When N-decorated O vacancy near the interface of amorphous HfO2 on amorphous InGa3Zn2O8 (distance from interface 1 into the amorphous InGa3Zn2O8: 2.5 Å) is calculated with r²SCAN (remark: one site in one model; includes a wider rearrangement of the stack; a lower structure may be missing; its depth differs with its charge; not checked against measurements), the energy required to remove the N atom to a free atom, with the Fermi level at the VBM of amorphous InGa3Zn2O8 is 5.37 eV and the nitrogen binding energy (positive when bound, relative to the free atom) for a midgap Fermi level in amorphous InGa3Zn2O8 is 3.67 eV.

We ran HISS on oxygen vacancy with incorporated nitrogen near the interface of amorphous SiO2 on amorphous InGaZnO4, model 2 (distance from interface 2 into the amorphous InGaZnO4: 1.3 Å) (remark: one site in one model; not checked against measurements) and found that its nitrogen binding energy (positive when bound, relative to the free atom) for a charge-conserving reaction at q = 0 is 3.63 eV.

When N-decorated O vacancy near the interface of amorphous Al2O3 on amorphous InGaZn4O7 (distance from interface 1 into the amorphous Al2O3: 0.1 Å) is calculated with HISS (remark: one site in one model; a nearby site is lower; a lower state of another sort isn't counted; a lower structure may be missing; includes a wider rearrangement of the stack; not checked against measurements), the nitrogen binding energy (positive when bound, relative to the free atom) for a charge-conserving reaction at q = +2 is 2.61 eV, the energy required to remove the N atom to a free atom, with the Fermi level at the VBM of amorphous InGaZn4O7 is 3.66 eV and the nitrogen binding energy (positive when bound, relative to the free atom) for a midgap Fermi level in amorphous InGaZn4O7 is 2.61 eV.

We ran HISS on N-decorated O vacancy near the interface of amorphous Al2O3 on amorphous InGaZnO4 (distance from interface 2 into the amorphous InGaZnO4: 2.5 Å) (remark: one site in one model; a nearby site is lower; a lower state of another sort isn't counted; includes a wider rearrangement of the stack; not checked against measurements) and found that its nitrogen binding energy (positive when bound, relative to the free atom) for a charge-conserving reaction at q = +1 is 5.39 eV.

We ran r²SCAN on N-decorated O vacancy near the interface of amorphous Al2O3 on amorphous InGa3Zn2O8 (distance from interface 1 into the amorphous InGa3Zn2O8: 0.3 Å) (remark: one site in one model; includes a wider rearrangement of the stack; a lower structure may be missing; a nearby site is lower; a lower state of another sort isn't counted; not checked against measurements) and found that its nitrogen binding energy (positive when bound, relative to the free atom) for a midgap Fermi level in amorphous InGa3Zn2O8 is 2.67 eV.

We ran HISS on N-decorated O vacancy near the interface of amorphous HfO2 on amorphous In2O3 (distance from interface 1 into the amorphous In2O3: 1.3 Å) (remark: one site in one model; a nearby site is lower; a lower state of another sort isn't counted; a lower structure may be missing; includes a wider rearrangement of the stack; not checked against measurements) and found that its nitrogen binding energy (positive when bound, relative to the free atom) for a charge-conserving reaction at q = +2 is 2.03 eV.

When an O vacancy with added N near the interface of amorphous Al2O3 on amorphous In3GaZn2O8 (0.4 Å into the amorphous Al2O3 from interface 1) is calculated with r²SCAN (remark: one site in one model; not checked against measurements), the nitrogen binding energy (positive when bound, relative to the free atom) for a charge-conserving reaction at q = 0 is 5.77 eV.

We ran HSE on an O vacancy with added N near the interface of amorphous HfO2 on amorphous InGaZn4O7 (1.8 Å into the amorphous InGaZn4O7 from interface 1) (remark: one site in one model; not checked against measurements) and found that its nitrogen binding energy (positive when bound, relative to the free atom) for a charge-conserving reaction at q = 0 is 3.63 eV.

We ran HSE on V_O + N near the interface of a-Al2O3 on bixbyite In2O3(001) (distance from interface 1 into the amorphous Al2O3: 1.9 Å) (remark: one site in one model; includes a wider rearrangement of the stack; a lower structure may be missing; not checked against measurements) and found that its nitrogen binding energy (positive when bound, relative to the free atom) for a charge-conserving reaction at q = +2 is 0.94 eV, its binding energy with respect to free atomic nitrogen (positive if bound) for EF at the valence band edge of bixbyite-type In2O3 is 1.98 eV, its energy cost of removing the bound N as a free atom with EF at mid-gap of bixbyite-phase In2O3 is 0.94 eV and its BE w.r.t. free N atom (positive = bound, EF at bixbyite In2O3 CB edge) is 2.18 eV.

When a Se vacancy with added N near the interface of amorphous HfO2 on monolayer WSe2 (located in the single layer of WSe2, 1.6 Å off interface #1) is calculated with HISS (remark: one site in one model; not checked against measurements), the nitrogen binding energy (positive when bound, relative to the free atom) for a charge-conserving reaction at q = 0 is 6.13 eV, the nitrogen binding energy (positive when bound, relative to the free atom) for a charge-conserving reaction at q = -1 is 6.90 eV, the binding energy (positive if bound) relative to a free N atom (Fermi level at the VBM of monolayer WSe2) is 6.13 eV, the binding energy (positive if bound) relative to a free N atom (Fermi level at mid-gap of monolayer WSe2) is 6.76 eV and the binding energy (positive if bound) relative to a free N atom (Fermi level at the CBM of monolayer WSe2) is 6.81 eV.

We ran r²SCAN on N-decorated O vacancy near the interface of amorphous HfO2 on amorphous In3GaZn2O8 (distance from interface 2 into the amorphous In3GaZn2O8: 0.5 Å) (remark: one site in one model; the defect moves or rebonds away from this site; a lower structure may be missing; includes a wider rearrangement of the stack; not checked against measurements) and found that its nitrogen binding energy (positive when bound, relative to the free atom) for a charge-conserving reaction at q = +2 is 1.48 eV and its energy required to remove the N atom to a free atom, with the Fermi level at the VBM of amorphous In3GaZn2O8 is 1.77 eV.

We ran HISS on an O vacancy with added N near the interface of SiO2 on Si3N4 (0.2 Å into the amorphous Si3N4 from interface 1) (remark: one site in one model; the defect moves or rebonds away from this site; not checked against measurements) and found that its nitrogen binding energy (positive when bound, relative to the free atom) for a charge-conserving reaction at q = +1 is 5.55 eV and its energy required to remove the N atom to a free atom, with the Fermi level at the VBM of amorphous Si3N4 is 4.78 eV.